## TaNb2Ru5B2 [P4/mbm, no. 127]
r²SCAN results
absorption of a small sphere in water (400 to 700 nm): 5.8 μm²/μm³
absorption of a small sphere in water (700 to 1350 nm): 1.8 μm²/μm³

## Y2Au6In [C2/m, no. 12]
r²SCAN results
permittivity at 633 nm (ε1): -7.5
permittivity at 633 nm (ε2): 18

## Ag5BiS5 [C2/m, no. 12]
r²SCAN results
band centre from the Fermi level (filled shells, S 3p): -3.24 eV

## BiGaSnO5 [C2/c]
r²SCAN results
electron density of states mass: 1.2 m_e
effective density of conduction states at 300 K: 3.5e+19 per cm³
distance to the next conduction band: 1.62 eV
hole mass: 1.8 m_e
hole density of states mass: 2.9 m_e
effective density of valence states at 300 K: 1.2e+20 per cm³